Computed values

| formula | system | theory | remark | calculated change in the band gap on doping (between the host-like band edges) [eV] |
|---|---|---|---|---|
| cubic SrTiO3 (Pm-3m) with Hf on 3.7% of the Ti sites (6.2×10²⁰ cm⁻³) | periodic array of neutral dopants, at the undoped r2SCAN lattice, no spin-orbit coupling | r2SCAN | the same calculation in HSE06 missed its lab check; forms that distort the whole host were lower | 0.034 |
| α-Ga2O3 in space group R-3c with W on 1.56% of its Ga sites, N(W) = 6.5×10²⁰ cm⁻³ | neutral dopants in a periodic supercell, undoped r2SCAN lattice parameters, without SOC | TASK on r2SCAN geometries | not checked against measurements; other states lie between the host-like edges | 0.057 |
| heavily doped CdTe (F-43m) with 3.12% substitution of Te by P ([P] = 4.5×10²⁰ cm⁻³) | ordered neutral dopants, r2SCAN+rVV10 lattice parameters of the pristine host, spin-orbit coupling neglected | r2SCAN | the same calculation in HSE06 missed its lab check | -0.030 |
| BP (F-43m) at 3.12% Se occupancy of the P site (1.3×10²¹ Se atoms per cm³) | neutral dopants in a periodic supercell, undoped r2SCAN lattice parameters, without SOC | HSE06 on r2SCAN geometries | this method missed its lab check | -0.039 |
| heavily doped SiGe (F-43m) with 1.56% substitution of Si by Pb ([Pb] = 3.7×10²⁰ cm⁻³) | ordered alloy, neutral dopants in a periodic supercell, undoped r2SCAN lattice parameters, without SOC | TASK on r2SCAN geometries | the same calculation in HSE06 missed its lab check | -0.040 |
| CdTe (F-43m) with Al on 3.12% of the Cd sites (4.5×10²⁰ cm⁻³) | periodic array of neutral dopants, at the undoped r2SCAN+rVV10 lattice, no spin-orbit coupling | r2SCAN | the same calculation in HSE06 missed its lab check | -0.020 |
| P-doped ZnO (P63mc, 2.78% of Zn sites substituted, 1.2×10²¹ cm⁻³) | neutral dopant superlattice, lattice fixed at the undoped r2SCAN value, C_s site, without SOC | LAK on r2SCAN geometries | the same calculation in HSE06 missed its lab check; another form is close in energy, and other methods may prefer it | 0.247 |
| rutile GeO2 (P42/mnm) with Cl/(Cl+O) = 3.12% (2.2×10²¹ cm⁻³) | neutral dopants in a periodic supercell, undoped r2SCAN lattice parameters, without SOC | LAK on r2SCAN geometries | the same calculation in HSE06 missed its lab check | -0.014 |